Calculated properties

Ba3SrMo4O16 [P1], neutral O-site vacancy (V(O)) (site 7 of 16), 24-atom host supercell, chemical potentials taken from the elemental phases
functional: DFT (PBE)
remark: doubtful: it includes the strain energy of another functional's geometry
E_f: 5.09 eV

α-MoCl3, isolated sheet, 1-layer
functional: rev-vdW-DF2
ionisation energy: 5.51 eV

GeSi2 [C2/m], (001) surface, 11.5 Å film, hydrogen-capped
functional: HSE06@PBE
ionisation energy: 4.91 eV

baddeleyite-type NbNO [P21/c], (001) surface plane, d_slab = 5.1 Å
functional: DFT (PBEsol)
ionisation energy: 6.86 eV